When Cr3Si-type Ti3Pt (under +1.5% shear between [001] and [110]) is calculated with r2SCAN meta-GGA, the average DOS within approximately ±0.2 eV of the Fermi level is 1.178 states/eV per atom, the strain energy Es is 0.492 meV atom⁻¹ and the shear stress τ is 0.741 GPa.

We ran revTPSS on TiNbWAl (P4mm) and found that its average DOS within approximately ±0.2 eV of the Fermi level is 0.568 states/eV per atom and its mean Fermi speed is 2.760 10⁵ m/s.

When Pd2AuZn3 (P4/mmm) (external pressure of 2.5 GPa) is calculated with OFR2, the average DOS within approximately ±0.2 eV of the Fermi level is 0.268 states/eV per atom.

We ran revTPSS on NbW3Mo2C3 (P3m1) and found that its average DOS within approximately ±0.2 eV of the Fermi level is 0.463 states/eV per atom.

We ran PBEsol+SOC on Ir2CuAgAl4 (C222) and found that its average DOS within approximately ±0.2 eV of the Fermi level is 0.086 states/eV per atom.

We ran SOGGA on NbRu2 (Immm) and found that its average DOS within approximately ±0.2 eV of the Fermi level is 1.308 states/eV per atom and its mean Fermi speed is 3.540 10⁵ m/s.

We ran r2SCAN meta-GGA on HfCoCuSi2 (I-4m2) and found that its average DOS within approximately ±0.2 eV of the Fermi level is 0.637 states/eV per atom.

When Ga4NAs3 (Amm2) (at the lattice parameters of Al4NAs3) is calculated with WC, the average DOS within approximately ±0.2 eV of the Fermi level is 0.137 states/eV per atom.

We ran PBEsol+SOC on PdRuF6 (R-3) (remark: doubtful: a missing or small moment may come from starting with too little spin, or none) and found that its average DOS within approximately ±0.2 eV of the Fermi level is 1.022 states/eV per atom, its maximum local spin moment is 1.053 μB and its maximum magnitude of the site-projected orbital moment is 0.021 μB.

When Sn2Cd3Se2Te3 (R3m) (at the lattice parameters of Sn2Ge3Se2Te3) is calculated with r2SCAN meta-GGA, the average DOS within approximately ±0.2 eV of the Fermi level is 0.136 states/eV per atom.

When Y2NiAg (Amm2) (+4.5% shear strain between [001] and [100]) is calculated with DFT (PBEsol), the average DOS within approximately ±0.2 eV of the Fermi level is 0.668 states/eV per atom, the mean Fermi speed is 3.903 10⁵ m/s, the strain energy Es is 3.747 meV atom⁻¹ and the shear stress τ is 1.244 GPa.

We ran OFR2 on ScZn2Al (P4/mmm) (at the lattice parameters of ScZn2Ga) and found that its average DOS within approximately ±0.2 eV of the Fermi level is 0.591 states/eV per atom and its mean Fermi speed is 5.563 10⁵ m/s.